First-principles data

According to r2SCAN+rVV10, the interface between Mo(110) and rhombohedral oxyfluoride-type YOF(0001) has a spacing of 2.37 Å. According to r2SCAN+rVV10, the interface between Ir(111) and Ga2O3(0001) (corundum type) has a spacing of 2.18 Å. According to r2SCAN+rVV10, the interface between AgMg(110) and HfO2(−111) (baddeleyite type) has a spacing of 1.83 Å. According to r2SCAN+rVV10, the interface between Ir(001) and antifluorite-type Na2O(111) has a spacing of 2.81 Å. At the r2SCAN+rVV10 level, the interface between Ni(001) and rhombohedral perovskite-type LaAlO3(10−10) shows a spacing of 1.49 Å. According to r2SCAN+rVV10, Sb(0001) on NaCl(001) (rock salt structure) has a spacing of 3.42 Å. At the r2SCAN+rVV10 level, the interface between Pt(111) and TiO2(101) (rutile type) shows a spacing of 1.97 Å. According to r2SCAN+rVV10, the interface between Ni(111) and rock salt-type CaO(110) has a spacing of 2.28 Å. At the r2SCAN+rVV10 level, the interface between Sn(100) and β-YF3-type YF3(111) shows a spacing of 2.50 Å. According to r2SCAN+rVV10, the interface between W(110) and wolframite-type MgWO4(010) has a spacing of 1.65 Å. According to r2SCAN+rVV10, the interface between Pt(001) and HfO2(−111) (baddeleyite type) has a spacing of 1.58 Å. At the r2SCAN+rVV10 level, Cu(111) on TiO2(110) (brookite structure) shows a spacing of 1.93 Å.